Computed values

Crystal & Symmetry & Case & Theory & Remark & Result \\
\hline
intermetallic Pd$_{5}$Zn$_{2}$Al & I4/mmm & - & PET-OMat-S (machine-learned potential) & - & V/N 14.7 Å^3/atom \\
intermetallic CuAl$_{5}$ & - & (110) film, roughly 9 Å in thickness, a {111} face of the cubic parent, outermost aluminum substituted with magnesium & LDA & - & average DOS within approximately ±0.2 eV of the Fermi level 0.431 states/eV per atom \\
VNi3 & - & (10-10) film, about 8 Å thick, with Cu for the outermost Ni & PBEsol & - & computed band-gap energy 0.00 eV \\
PbHg3Te4 & P-43m & Bi substituting for Pb, 1 in 4 & SG4 & doubtful & ΔE$_{sub}$ 0.34 eV \\
iridium indium oxide (IrInO$_{4}$) & I4$_{1}$md & (110) surface, 7.0 Å thin film & optB88-vdW & doubtful: it includes the strain energy of another functional's geometry & γ$_{surf}$ 1.33 J/m^2 \\
plutonium iridium silicide (PuIr$_{2}$Si$_{2}$) & P4/nmm & (100) surface, 8.2 Å thin film & PBEsol & not the ground state & average DOS within approximately ±0.2 eV of the Fermi level 2.101 states/eV per atom; degree of spin polarisation around E$_{F}$ 77.20 %; maximum local spin moment 4.995 Bohr magnetons \\
intermetallic VMo$_{7}$ & R-3m & Hf$_\text{V}$, 1/4 substitution & optPBE-vdW & - & average DOS within approximately ±0.4 eV of the Fermi level 0.575 states/eV per atom \\
CdHgZn2S4 & I-4 & - & rMS-RPBEl & - & enthalpy of formation -0.49 eV/atom \\
Ga4Al2P3Sb3 & P3m1 & neutral Ga vacancy (site 2 of 4), 36-atom cell, from the pure elements & PBEsol & - & ΔE$_{f}$ 1.49 eV \\
tungsten ruthenium cobalt silicide (WRu$_{3}$CoSi$_{5}$) & P4mm & - & HSE06 & - & computed band-gap energy 0.00 eV \\
Mg4Zn3O7 & R3m & N substituting for O (site 5 of 7), 4.76% N & PBEsol & - & net spin magnetisation per cell 1 Bohr magnetons; maximum local spin moment 0.319 Bohr magnetons \\
Fe3Co2PtNi6 & P3m1 & Ag substituting for Ni (site 2 of 6), 5.56% Ag & r2SCAN & - & average DOS within approximately ±0.4 eV of the Fermi level 0.983 states/eV per atom; degree of spin polarisation around E$_{F}$ -71.28 %; net spin magnetisation per cell 50.14 Bohr magnetons; maximum local spin moment 3.020 Bohr magnetons \\